monoclinic HfO₂ in P2₁/c, monoclinic, point defect As_O, charge 0, spin 1/2, on the O site with 3 Hf at a mean 2.08 Å, about C1 symmetry, nucleus: As with 4 Hf at 2.46 to 2.79 Å and 3 O at 2.59 to 2.79 Å, part of the defect and with the most spin
functional: PBEsol on HSE06 geometries
remark: this charge is never the stable one; the isotropic part lacks core polarization; in a test radical the isotropic part was over 25% off the all-electron value
isotropic hyperfine coupling to arsenic-75: 28.6 MHz
⁷⁵As anisotropic HFCC (A∥ − A_iso)/2: 207 MHz

α-quartz SiO₂, As_Si-N_O, charge -1, spin 1/2, about C1 symmetry, nucleus: As with 1 N at 1.70 Å and 3 O at 1.80 to 1.95 Å, part of the defect and with the most spin
functional: r2SCAN on HSE06 geometries
remark: this charge is never the stable one; the isotropic part lacks core polarization; in a test radical the isotropic part was over 25% off the all-electron value
isotropic hyperfine coupling to arsenic-75: 3560 MHz
⁷⁵As anisotropic HFCC (A∥ − A_iso)/2: 97.6 MHz

gallium arsenide GaAs, point defect V_As, charge 0, spin 1/2, about Cs symmetry, nucleus: As with 4 Ga at 2.45 to 2.49 Å, 2.49 Å from the atom with the most spin
functional: DD-PBE0 on HSE06 geometries
remark: this charge is never the stable one; the isotropic part lacks core polarization
isotropic hyperfine coupling to arsenic-75: 104 MHz
⁷⁵As anisotropic HFCC (A∥ − A_iso)/2: 13.9 MHz

α-Al₂O₃ in R-3c, rhombohedral, point defect As_Al, charge +1, spin 1/2, about C3 symmetry, nucleus: As with 6 O at 1.93 to 2.00 Å, part of the defect and with the most spin
functional: PBEsol on HSE06 geometries
remark: this charge is never the stable one; the isotropic part lacks core polarization; in a test radical the isotropic part was over 25% off the all-electron value
isotropic hyperfine coupling to arsenic-75: 7477 MHz
⁷⁵As anisotropic HFCC (A∥ − A_iso)/2: 1.45 MHz

4H-SiC in P63mc, As on Si's site next to a vacancy of C, 4H polytype, charge 0, spin 1/2, on the hexagonal site of Si and the quasi-cubic site of C, about Cs symmetry, nucleus: As with 3 C at 1.97 to 2.01 Å, part of the defect, 3.07 Å from the atom with the most spin
functional: DD-PBE0 on HSE06 geometries
remark: the isotropic part lacks core polarization
isotropic hyperfine coupling to arsenic-75: 21.0 MHz
⁷⁵As anisotropic HFCC (A∥ − A_iso)/2: -6.34 MHz

Si, As_Si-V_Si, charge 0, spin 1/2, about Cs symmetry, nucleus: As with 3 Si at 2.40 to 2.41 Å, part of the defect, 3.75 Å from the atom with the most spin
functional: DD-PBE0 on HSE06 geometries
remark: the isotropic part lacks core polarization
isotropic hyperfine coupling to arsenic-75: 53.3 MHz
⁷⁵As anisotropic HFCC (A∥ − A_iso)/2: 1.39 MHz

C in Fd-3m, cubic, As_C-V_C, charge 0, spin 1/2, about C2h symmetry, nucleus: As with 6 C at 1.99 to 2.02 Å, part of the defect, 2.01 Å from the atom with the most spin
functional: r2SCAN on HSE06 geometries
remark: the isotropic part lacks core polarization; in a test radical the isotropic part was over 25% off the all-electron value
isotropic hyperfine coupling to arsenic-75: -161 MHz
⁷⁵As anisotropic HFCC (A∥ − A_iso)/2: 10.2 MHz

monoclinic ZrO2 in P21/c, As on O's site, charge +2, spin 1/2, on the O site with 3 Zr at a mean 2.09 Å, about C1 symmetry, nucleus: As with 1 O at 1.90 Å and 3 Zr at 2.58 to 2.86 Å, part of the defect and with the most spin
functional: DFT-HSE06
remark: this charge is never the stable one; the isotropic part lacks core polarization; in a test radical the isotropic part was over 25% off the all-electron value
isotropic hyperfine coupling to arsenic-75: 170 MHz
⁷⁵As anisotropic HFCC (A∥ − A_iso)/2: 210 MHz

beta-Si₃N₄, point defect As_N, charge -1, spin 1/2, on the N site with 3 Si at a mean 1.74 Å, about C1 symmetry, nucleus: As with 3 Si at 2.15 to 2.25 Å, part of the defect, 2.25 Å from the atom with the most spin
functional: DD-PBE0 on HSE06 geometries
remark: this charge is never the stable one; the isotropic part lacks core polarization
isotropic hyperfine coupling to arsenic-75: 11.1 MHz
⁷⁵As anisotropic HFCC (A∥ − A_iso)/2: 2.14 MHz

zinc oxide ZnO, point defect As_O, charge +1, spin 1, about C1 symmetry, nucleus: As with 4 Zn at 2.35 to 2.47 Å, part of the defect and with the most spin
functional: PBEsol on HSE06 geometries
remark: the isotropic part lacks core polarization; in a test radical the isotropic part was over 25% off the all-electron value
isotropic hyperfine coupling to arsenic-75: -28.4 MHz
⁷⁵As anisotropic HFCC (A∥ − A_iso)/2: -90.3 MHz

gallium nitride GaN, As_N-V_Ga, charge -2, spin 1/2, about Cs symmetry, nucleus: As with 3 Ga at 2.36 to 2.37 Å, part of the defect and with the most spin
functional: DFT-HSE06
remark: the isotropic part lacks core polarization; in a test radical the isotropic part was over 25% off the all-electron value
isotropic hyperfine coupling to arsenic-75: 1984 MHz
⁷⁵As anisotropic HFCC (A∥ − A_iso)/2: 107 MHz

wurtzite AlN in P63mc, As on N's site, charge +2, spin 1, about Cs symmetry, nucleus: As with 4 Al at 2.31 to 2.49 Å, part of the defect and with the most spin
functional: DFT-HSE06
remark: the isotropic part lacks core polarization; in a test radical the isotropic part was over 25% off the all-electron value
isotropic hyperfine coupling to arsenic-75: 11.6 MHz
⁷⁵As anisotropic HFCC (A∥ − A_iso)/2: -105 MHz